DFT results

Al2PSb(11-20) [P3m1, no. 156], 6.1 Å thick | MACE-MPA-0+D3(BJ) (machine-learned potential) | surface energy 0.68 J/m2
TaW(010) [P2/m, no. 10], 15.9 Å thick | PET-OMat-S (machine-learned potential) | surface energy 2.69 J/m2
Cd3S2Se(11-20) [P3m1, no. 156], 4.3 Å thick | DFT-PBEsol (remark: doubtful: it includes the strain energy of another functional's geometry) | surface energy 0.40 J/m2
AgAl [R-3m], (11-20) surface, 8.8 Å film | PBE+D3(BJ) (remark: doubtful: it includes the strain energy of another functional's geometry) | surface energy 1.39 J/m2
Ga [Cmce], (010) surface, 11.5 Å film | PET-OMat-S (machine-learned potential) | surface energy 0.70 J/m2; vs measured: Ga (Cmce): mean surface energy 0.77 J/m² (293 K)
BiSb [R3m], (11-20) surface, 8.9 Å film | WC (remark: doubtful: it includes the strain energy of another functional's geometry) | surface energy 0.37 J/m2
IrPtSi2(010) [P21/m, no. 11], 7.1 Å thick | SevenNet-l3i5 (machine-learned potential) | surface energy 1.41 J/m2
α-PbO2-type SnO2 [Pbcn], (001) surface, 5.3 Å film | DFT-r2SCAN (remark: doubtful: it includes the strain energy of another functional's geometry) | surface energy 1.60 J/m2